First-principles data

With DFT-HSE06, we obtain for the neutral polonium self-interstitial in zinc blende BePo (cell size N_atoms = 32) a calculated width of the largest electronic gap close to EF of 0.650 eV, a calculated occupied-unoccupied gap of 0.000 eV, a total magnetic moment per cell of 2 μB and a maximum local spin moment of 0.446 μB.

Calculations on a neutral sulfur-site vacancy (site 1 of 3) in BaMgSiS₄ [P2₁/m] (cell size N_atoms = 28) with DD-r2SCANH yield a calculated width of the largest electronic gap close to EF of 4.114 eV and a calculated occupied-unoccupied gap of 4.114 eV.